Simulation summary

When GaAl2B3N6 (P3m1) (at 2 GPa) is calculated with r2SCAN+rVV10, the density of electronic states g(E) within roughly 0.4 eV on either side of the Fermi level is 0.035 states/eV per atom. We ran PET-OMAD-S (machine-learned potential) on rhombohedral ordered Ge0.9Si0.1 (R3m, #160) ((0001) biaxial strain, ε = -1.2%) and found that its strain energy is 3.103 meV per atom and its ⟨σ∥⟩ (tension positive) is -1.897 GPa. We ran MACE-MPA-0 (machine-learned potential) on orthorhombic ZnGeO3 (Ibam, #72) and found that its formation energy per atom is -1.70 eV per atom. When rhombohedral CdTiN2 (R-3m, #166) is calculated with GW (G₀W₀@PBE), the calculated band gap is 1.57 eV. We ran DFT (PBE) on α-Zr (P63/mmc, #194) (ε_[0001] = +0.5%, uniaxial) and found that its density of electronic states g(E) within roughly 0.2 eV on either side of the Fermi level is 1.038 states/eV per atom, its Fermi velocity averaged over the Fermi surface is 2.853 10⁵ m/s, its strain energy is 0.150 meV per atom and its axial stress under uniaxial loading (tensile positive) is 0.576 GPa. When TiWO5 (Amm2) is calculated with r2SCAN meta-GGA, the formation energy per atom is -2.62 eV per atom. We ran DFT-LDA on orthorhombic Mg3CO (Cmme, #67) (8 GPa) and found that its density of electronic states g(E) within roughly 0.2 eV on either side of the Fermi level is 0.097 states/eV per atom. When rhombohedral MnCo3Ni (R3m, #160) is calculated with PET-OMat-S (machine-learned potential), the V/N is 10.8 Å3/atom. When orthorhombic ordered Sn0.25Si0.25Ge0.5 (Pmm2, #25) is calculated with DFT-LDA (remark: doubtful: the k-mesh, or the interpolation on it, may be too coarse), the density of electronic states g(E) within roughly 0.2 eV on either side of the Fermi level is 0.366 states/eV per atom. When monoclinic CrTaTe4 (P2/m, #10) (ferromagnetic) is calculated with LDA (VWN), the magnetic moment is 0.41 μB per atom. We ran DFT (PBEsol) on TaSi4C5 (R3m) and found that its ρ is 5.277 g/cm^3, its average distance from each atom to its closest neighbor is 1.912 angstrom, its lattice parameter a is 3.134 angstrom, its unit cell dimension c is 39.20 angstrom and its average distance from the Ta site to its 4 nearest neighbors is 2.059 angstrom. When Nb (Fm-3m) is calculated with LAK, the density of electronic states g(E) within roughly 0.2 eV on either side of the Fermi level is 1.329 states/eV per atom and the Fermi velocity averaged over the Fermi surface is 5.023 10⁵ m/s.